{"formula": "ordered Sn0.5Ge0.5S2", "sg": "I41/a, No. 88", "case": "sheet, 3 monolayers", "xc": "DFT (r2SCAN)", "electron affinity [eV]": 4.58}
{"formula": "AgAlTe2", "sg": "R-3m, No. 166", "case": "neutral missing Te atom, supercell size: 52 atoms", "xc": "DFT (r2SCAN)", "remark": "doubtful", "density of states within about 0.4 eV of the Fermi energy [states/eV per atom]": 0.163}
{"formula": "FePd", "sg": "R-3m, No. 166", "xc": "DFT (PBEsol)", "net spin moment [μB/atom]": 1.62, "lab value": "FePd (disordered fcc, Fm-3m): saturation moment per atom 1.5 μB (298 K, atomically disordered)"}
{"formula": "In2Te5", "sg": "I4/m", "xc": "DFT (r2SCAN)", "remark": "doubtful: it includes the strain energy of another functional's geometry", "formation energy from the elements [eV per atom]": -0.31, "lab value": "In2Te5 (phase not stated): formation enthalpy -191.7 kJ/mol"}
{"formula": "ordered Mg0.5Zn0.5O(010) slab", "sg": "Cm, No. 8", "case": "8.3 Å thick", "xc": "rigid-ion Morse (force field)", "surface formation energy [J/m2]": 1.27}
{"formula": "AlInO3", "sg": "R3c", "xc": "DFT (PBE)", "formation energy from the elements [eV per atom]": -2.23}
{"formula": "Zn8S4Se3Te", "sg": "Pm, No. 6", "xc": "r2SCAN+D4", "hole effective mass (harmonic mean over directions) [m_0]": 0.349}
{"formula": "ordered Zr0.25Ti0.75O2", "sg": "Pm, No. 6", "case": "substitutional Ga impurity at the Ti site (site 1 of 3), 1-in-6 replacement", "xc": "DFT (PBEsol)", "ΔE_sub [eV]": 6.27}
{"formula": "Li2TaNbO6", "sg": "R3, No. 146", "case": "neutral missing Nb atom, 40-atom simulation cell, with respect to the elemental phases", "xc": "DFT (PBE)", "defect formation enthalpy ΔH_f [eV]": 17.12}
{"formula": "CuGeAs", "sg": "F-43m", "case": "neutral As-on-Cu antisite, 24-atom cell", "xc": "DFT (LDA)", "density of states within about 0.4 eV of the Fermi energy [states/eV per atom]": 0.327}
{"formula": "hcp Ni(0001) slab", "case": "14.3 Å thick", "xc": "SevenNet-0 (machine-learned potential)", "surface formation energy [J/m2]": 1.67, "lab value": "Ni (Fm-3m): mean surface energy 2.385 J/m² (high temperature, printed temperature unit doubtful)"}
{"formula": "ordered Hf0.2Zr0.8N", "sg": "C2/m, No. 12", "case": "neutral missing Zr atom (site 2 of 2), 30-atom simulation cell, with respect to the elemental phases", "xc": "DFT (PBE)", "defect formation enthalpy ΔH_f [eV]": 2.40}
{"formula": "InGaAs2", "sg": "P3m1", "case": "(11-20) surface, 6.2 Å film", "xc": "hybrid DFT (HSE06)", "ionisation energy [eV]": 5.64}
{"formula": "MoSeTe", "sg": "R3m, No. 160", "case": "sheet, 2 monolayers", "xc": "PBE+D3(BJ)", "remark": "doubtful", "ionisation energy [eV]": 4.12}
{"formula": "Ta2O5", "sg": "Cmmm", "case": "W substituting for Ta, 25% W", "xc": "DFT (PBEsol)", "remark": "doubtful", "total spin magnetic moment of the cell [μ_B]": 0.260, "largest local magnetic moment (spin contribution) [μ_B]": 0.143}
{"formula": "MgCuCr4Se8", "sg": "F-43m", "xc": "PET-OMat-S (machine-learned potential)", "aggregate shear-wave velocity V_S [km s⁻¹]": 2.214, "θ_D from elastic constants [K]": 267.2}